crystal, functional, remark, "dimerisation energy (per dimer, negative if bound) [eV]"
gaseous InF(NMe2)2, RPBE//r²SCAN+rVV10, only r2SCAN+rVV10 has a lab check's verdict, -1.33
gaseous GaHF2, rev-vdW-DF2//r²SCAN+rVV10, only r2SCAN+rVV10 has a lab check's verdict, -1.54
gaseous AlH3, HSE06-D3(BJ)//r²SCAN+rVV10, only r2SCAN+rVV10 has a lab check's verdict, -1.74